With DFT-r2SCAN, we obtain for LaGa2Sn (P4/mmm) a quadrupole coupling size (Ga) of 25.8 MHz, a highest NQR line (Ga) of 13.0 MHz, a field gradient Vzz (Sn) of 18.5 ×10²¹ V/m² and a field gradient's asymmetry (Sn) of 0.00. With DFT-r2SCAN, we obtain for UNCl (P4/nmm, #129) a quadrupole coupling size (Cl) of 2.03 MHz and a highest NQR line (Cl) of 1.01 MHz. With r2SCAN+U, we obtain for BaSrInWO6 (C2/c) a quadrupole coupling size (Sr) of 49.9 MHz, a highest NQR line (Sr) of 8.12 MHz, a field gradient Vzz (In) of 4.19 ×10²¹ V/m², a field gradient's asymmetry (In) of 0.14, a quadrupole coupling size (In) of 78.3 MHz and a highest NQR line (In) of 13.0 MHz. With DFT-r2SCAN, we obtain for Hf6PdGe2 (P-62m, #189) a quadrupole coupling size (Ge) of 20.2 MHz and a highest NQR line (Ge) of 3.37 MHz. With DFT-r2SCAN, we obtain for MgZrRuRh (P4mm) a quadrupole coupling size (Zr) of 3.50 MHz, a highest NQR line (Zr) of 1.05 MHz, a field gradient Vzz (Ru) of 0.96 ×10²¹ V/m², a field gradient's asymmetry (Ru) of 0.00, a quadrupole coupling size (Ru) of 10.7 MHz and a highest NQR line (Ru) of 3.22 MHz. With DFT-r2SCAN, we obtain for NaLi2AgS2 (Ibam, #72) a quadrupole coupling size (S) of 11.3 MHz and a highest NQR line (S) of 5.66 MHz. Calculations on La2Co5Ga4 (Fmmm, #69) with DFT-r2SCAN yield a quadrupole coupling size (Ga) of 32.9 MHz and a highest NQR line (Ga) of 17.6 MHz. With DFT-r2SCAN, we obtain for MgRuSn (I4mm, #107) a quadrupole coupling size (Ru) of 86.5 MHz, a highest NQR line (Ru) of 26.0 MHz, a field gradient Vzz (Sn) of -8.91 ×10²¹ V/m² and a field gradient's asymmetry (Sn) of 0.00.